[PET-OMAD-S (machine-learned potential)] BaSrAs₂ (P-6m2): softest optical mode frequency at q = 0 (negative if unstable) = 92.60 1/cm
[PBEsol] CuHg₂GaTe₃S (Cm), +1.2% (001) biaxial strain: softest optical mode frequency at q = 0 (negative if unstable) = 34.44 1/cm
[LDA] B2 PdCu (Pm-3m), -1% (111) biaxial strain: softest optical mode frequency at q = 0 (negative if unstable) = 225.1 1/cm
[PBEsol] Sr2Ca2Bi2S (I4/mmm), -1.5% uniaxial strain along [001]: softest optical mode frequency at q = 0 (negative if unstable) = 46.72 1/cm
[PET-OMat-S (machine-learned potential)] MgLuAu₂Zn₂ (P-3m1): softest optical mode frequency at q = 0 (negative if unstable) = 51.10 1/cm
[r²SCAN+rVV10] SnMoSe₄ (Cm): softest optical mode frequency at q = 0 (negative if unstable) = 49.46 1/cm
[HSE06+D3(BJ)] Rb₂ZrCl₆ (R-3): softest optical mode frequency at q = 0 (negative if unstable) = 22.13 1/cm
[PBEsol] Hg₄ZnSe₂Te₃ (R3m), -2% (11-20) biaxial strain: softest optical mode frequency at q = 0 (negative if unstable) = 15.52 1/cm
[PBEsol] YCuPb5 (P4/mmm): softest optical mode frequency at q = 0 (negative if unstable) = 35.91 1/cm
[HSE06] In2Si2O7 (C2/m), -1% uniaxial strain along [001]: softest optical mode frequency at q = 0 (negative if unstable) = 109.6 1/cm
[SevenNet-0 (machine-learned potential)] NaMgBO₃ (P-1): softest optical mode frequency at q = 0 (negative if unstable) = 117.7 1/cm
[HISS] Ca2InGaN2 (P4mm), at 3 GPa: softest optical mode frequency at q = 0 (negative if unstable) = 110.0 1/cm
[r²SCAN] Al2Tl2SSe3 (P3m1): softest optical mode frequency at q = 0 (negative if unstable) = 30.92 1/cm
[r²SCAN] Pb₂SnSiAs₄ (I-4), keeping the Cd₂SnSiAs₄ lattice: softest optical mode frequency at q = 0 (negative if unstable) = -61.22 1/cm
[r²SCAN+rVV10] Hf3S3Se2Te (P3m1): softest optical mode frequency at q = 0 (negative if unstable) = 17.93 1/cm
[r²SCAN] LaMo₂Si₂C (P4/mmm), +0.8% uniaxial deformation along [110]: softest optical mode frequency at q = 0 (negative if unstable) = 121.7 1/cm
[PET-OMat-S (machine-learned potential)] CuAu₂Zn (P4mm): softest optical mode frequency at q = 0 (negative if unstable) = 67.78 1/cm
[PET-OMAD-S (machine-learned potential)] Nb₃Pd (Pm-3n): softest optical mode frequency at q = 0 (negative if unstable) = 106.8 1/cm
[SevenNet-l3i5 (machine-learned potential)] CdHfAs₂ (R-3m), keeping the MgHfAs₂ lattice: softest optical mode frequency at q = 0 (negative if unstable) = 67.76 1/cm
[HSE06] Al₅AsSb₄ (R3m), pressure: 3 GPa: softest optical mode frequency at q = 0 (negative if unstable) = 39.82 1/cm
[PET-OMat-S (machine-learned potential)] Cd₄MgSe₂Te₃ (Imm2): softest optical mode frequency at q = 0 (negative if unstable) = 29.72 1/cm
[PBEsol] Ni₂AgSb (Fm-3m): softest optical mode frequency at q = 0 (negative if unstable) = 139.7 1/cm
[r²SCAN] orthorhombic tridymite (SiO₂) (C222₁), -1% (001) biaxial strain: softest optical mode frequency at q = 0 (negative if unstable) = 53.83 1/cm
[PBEsol] Sr₃CuAg₂As₃ (R32), pressure: 2 GPa: softest optical mode frequency at q = 0 (negative if unstable) = 69.83 1/cm
[PET-OMat-S (machine-learned potential)] In₂AlN₂Sb (P3m1): softest optical mode frequency at q = 0 (negative if unstable) = 16.68 1/cm
[EAM (force field)] W2NiAl3 (R-3m) (remark: doubtful: it relaxed to a cell whose proportions differ from the given one's by over 8%): softest optical mode frequency at q = 0 (negative if unstable) = 69.14 1/cm
[r²SCAN] baddeleyite-type NbNO, +1% (010) biaxial strain: softest optical mode frequency at q = 0 (negative if unstable) = 153.8 1/cm, mean high-frequency relative permittivity = 9.341, directionally averaged long-wavelength refractive index = 3.056
[PBEsol] CaPdPtGa₂ (I-4m2): softest optical mode frequency at q = 0 (negative if unstable) = 110.0 1/cm, phonon-induced electrical resistivity parallel to the basal plane at 300 K = 22.36 μΩ cm, c-axis ρe-ph at 300 K = 14.34 μΩ cm, electron-phonon coupling constant λ = 0.344, conduction-electron mean free path at 300 K = 8.500 nm
[r²SCAN] Mg₄SeTe₃ (I-42m), (001) plane strained biaxially by +1.6%, remaining dimensions unchanged: softest optical mode frequency at q = 0 (negative if unstable) = 67.01 1/cm, mean high-frequency relative permittivity = 4.816, directionally averaged long-wavelength refractive index = 2.195, linear birefringence (e-ray index minus o-ray index) = -0.003
[r²SCAN] Al₄GeSiO₁₀ (Amm2): softest optical mode frequency at q = 0 (negative if unstable) = 158.7 1/cm, mean high-frequency relative permittivity = 3.060, directionally averaged long-wavelength refractive index = 1.749
[HSE06] SnPb₂CGe₂ (I-4m2), shear strain of +3.6% between the [001] and [110] directions: softest optical mode frequency at q = 0 (negative if unstable) = 40.67 1/cm
[MACE-MPA-0 (machine-learned potential)] PdCuPO (P4/nmm): softest optical mode frequency at q = 0 (negative if unstable) = 58.77 1/cm